Calculations on the polar Pca2₁ phase of HfO₂ with 6.25 cat.% Li and compensating vacancies on 4.69% of O sites (mechanically free, single Hf₃₀Li₂O₆₁ SQS, monodomain, long axis as 1, polarization as 3, sign of P taken from the fluorite reference) with HSE06 (remark: not checked against measurements) yield an elastic stiffness constant C44 of 74 GPa, an elastic stiffness constant C55 of 61 GPa and an elastic stiffness constant C66 of 83 GPa.
Calculations on the polar Pca2₁ phase of Hf₀.₂₅Zr₀.₇₅O₂ with 6.25 cat.% Gd and compensating vacancies on 1.56% of O sites (mechanically free, single Zr₂₃Hf₇Gd₂O₆₃ SQS, monodomain, long axis as 1, polarization as 3, sign of P taken from the fluorite reference) with r²SCAN (remark: not checked against measurements) yield an elastic stiffness constant C44 of 82 GPa, an elastic stiffness constant C55 of 74 GPa and an elastic stiffness constant C66 of 109 GPa.
With HSE06, we obtain for cation–anion codoped Pca2₁ Hf₀.₅Zr₀.₅O₂ (Sc on 3.12% of cation sites, F on 1.56% of anion sites) (mechanically free, single Zr₁₆Hf₁₅ScO₆₃F SQS, monodomain, long axis as 1, polarization as 3, sign of P taken from the fluorite reference) (remark: not checked against measurements) an elastic stiffness constant C44 of 93 GPa, an elastic stiffness constant C55 of 87 GPa and an elastic stiffness constant C66 of 127 GPa.
Calculations on cation–anion codoped Pca2₁ HfO₂ (Y on 6.25% of cation sites, H on 3.12% of anion sites) (mechanically free, single Hf₃₀Y₂O₆₂H₂ SQS, monodomain, long axis as 1, polarization as 3, sign of P taken from the fluorite reference) with HSE06 (remark: not checked against measurements) yield an elastic stiffness constant C44 of 95 GPa, an elastic stiffness constant C55 of 85 GPa and an elastic stiffness constant C66 of 126 GPa.
With HSE06, we obtain for cation–anion codoped Pca2₁ ZrO₂ (Y on 6.25% of cation sites, Cl on 3.12% of anion sites) (mechanically free, single Zr₃₀Y₂O₆₂Cl₂ SQS, monodomain, long axis as 1, polarization as 3, sign of P taken from the fluorite reference) (remark: not checked against measurements) an elastic stiffness constant C44 of 81 GPa, an elastic stiffness constant C55 of 74 GPa and an elastic stiffness constant C66 of 109 GPa.
Calculations on the polar Pca2₁ phase of HfO₂ with 6.25 cat.% Sc and 6.25 cat.% P (mechanically free, single Hf₂₈Sc₂P₂O₆₄ SQS, monodomain, long axis as 1, polarization as 3, sign of P taken from the fluorite reference) with HSE06 (remark: not checked against measurements) yield an elastic stiffness constant C44 of 76 GPa, an elastic stiffness constant C55 of 26 GPa and an elastic stiffness constant C66 of 83 GPa.
With r²SCAN+rVV10, we obtain for cation–anion codoped Pca2₁ HfO₂ (Gd on 12.5% of cation sites, F on 6.25% of anion sites) (mechanically free, single Hf₂₈Gd₄O₆₀F₄ SQS, monodomain, long axis as 1, polarization as 3, sign of P taken from the fluorite reference) (remark: not checked against measurements) an elastic stiffness constant C44 of 87 GPa, an elastic stiffness constant C55 of 88 GPa and an elastic stiffness constant C66 of 122 GPa.
With r²SCAN, we obtain for HfO₂ in the polar orthorhombic Pca2_1 structure with Y replacing 6.25% and Ce replacing 3.12% of the cations, charge-balanced by vacancies on 1.56% of the O sites (mechanically free, single Hf₂₉Y₂CeO₆₃ SQS, monodomain, long axis as 1, polarization as 3, sign of P taken from the fluorite reference) (remark: not checked against measurements) an elastic stiffness constant C44 of 87 GPa, an elastic stiffness constant C55 of 80 GPa and an elastic stiffness constant C66 of 116 GPa.
With r²SCAN, we obtain for the polar Pca2₁ phase of ZrO₂ with 3.12 cat.% Si and 3.12 cat.% Ce (mechanically free, single Zr₃₀SiCeO₆₄ SQS, monodomain, long axis as 1, polarization as 3, sign of P taken from the fluorite reference) (remark: not checked against measurements) an elastic stiffness constant C44 of 74 GPa, an elastic stiffness constant C55 of 62 GPa and an elastic stiffness constant C66 of 101 GPa.
With PBEsol, we obtain for cation–anion codoped Pca2₁ ZrO₂ (Y on 6.25% of cation sites, H on 3.12% of anion sites) (mechanically free, single Zr₃₀Y₂O₆₂H₂ SQS, monodomain, long axis as 1, polarization as 3, sign of P taken from the fluorite reference) (remark: not checked against measurements) an elastic stiffness constant C44 of 79 GPa, an elastic stiffness constant C55 of 78 GPa and an elastic stiffness constant C66 of 112 GPa.
Calculations on polar orthorhombic (Pca21) ZrO2 with Al on 3.12% of the cation sites and Cl on 1.56% of the anion sites (stress-free, one quasi-random Zr31AlO63Cl cell, single domain, axis 1 the long one and 3 along the polarization as counted from fluorite) with HSE06 (remark: not checked against measurements) yield an elastic stiffness constant C44 of 86 GPa, an elastic stiffness constant C55 of 66 GPa and an elastic stiffness constant C66 of 108 GPa.
With PBEsol, we obtain for the polar Pca2₁ phase of Hf₀.₅Zr₀.₅O₂ with 6.25 cat.% Y and 3.12 cat.% W (mechanically free, single Zr₁₅Hf₁₄Y₂WO₆₄ SQS, monodomain, long axis as 1, polarization as 3, sign of P taken from the fluorite reference) (remark: not checked against measurements) an elastic stiffness constant C44 of 83 GPa, an elastic stiffness constant C55 of 83 GPa and an elastic stiffness constant C66 of 120 GPa.
Calculations on polar orthorhombic (Pca21) Hf0.5Zr0.5O2 with N on 3.12% of the anion sites and F on 3.12% of the anion sites (stress-free, one quasi-random Hf16Zr16O60N2F2 cell, single domain, axis 1 the long one and 3 along the polarization as counted from fluorite) with HSE06 (remark: not checked against measurements) yield an elastic stiffness constant C44 of 92 GPa, an elastic stiffness constant C55 of 85 GPa and an elastic stiffness constant C66 of 124 GPa.
Calculations on Hf₀.₅Zr₀.₅O₂ in the polar orthorhombic Pca2_1 structure with La replacing 12.5% and Ti replacing 6.25% of the cations, charge-balanced by vacancies on 3.12% of the O sites (mechanically free, single Hf₁₃Zr₁₃La₄Ti₂O₆₂ SQS, monodomain, long axis as 1, polarization as 3, sign of P taken from the fluorite reference) with PBEsol (remark: not checked against measurements) yield an elastic stiffness constant C44 of 60 GPa, an elastic stiffness constant C55 of 50 GPa and an elastic stiffness constant C66 of 77 GPa.
With LDA, we obtain for polar orthorhombic (Pca21) HfO2 with Sc on 6.25% of the cation sites and Mo on 3.12% of the cation sites (stress-free, one quasi-random Hf29Sc2MoO64 cell, single domain, axis 1 the long one and 3 along the polarization as counted from fluorite) (remark: not checked against measurements) an elastic stiffness constant C44 of 93 GPa, an elastic stiffness constant C55 of 97 GPa and an elastic stiffness constant C66 of 138 GPa.
With r²SCAN, we obtain for cation–anion codoped Pca2₁ HfO₂ (V on 12.5% of cation sites, N on 6.25% of anion sites) (mechanically free, single Hf₂₈V₄O₆₀N₄ SQS, monodomain, long axis as 1, polarization as 3, sign of P taken from the fluorite reference) (remark: not checked against measurements) an elastic stiffness constant C44 of 81 GPa, an elastic stiffness constant C55 of 42 GPa and an elastic stiffness constant C66 of 90 GPa.